Computed values

Within SevenNet-0 (machine-learned potential), PdV2AsTe in P2_1/m is found to have a bulk modulus of 84 GPa.
Within r²SCAN, SrIn in P63/mmc is found to have a bulk modulus of 22 GPa.
Within PBEsol, hexagonal Y2O3 in P-3m1 is found to have a bulk modulus of 151 GPa. When Y2O3 (Ia-3) is measured, the bulk modulus is 143 GPa.
Within r²SCAN, In6AsN5 in P31m is found to have a bulk modulus of 119 GPa.
InScN2 in P-3m1 was studied in rev-vdW-DF2, where its bulk modulus equals 148 GPa.
Mg2AsBiO6 in R3 was studied in MACE-MPA-0 (machine-learned potential), where its bulk modulus equals 135 GPa.
Zr5MoCu2 in I4/mmm was studied in EAM (force field) (remark: doubtful: it relaxed to a cell whose proportions differ from the given one's by over 8%), where its bulk modulus equals 130 GPa.
HfZrCoSi2 in I-4m2 was studied in LDA, where its bulk modulus equals 158 GPa.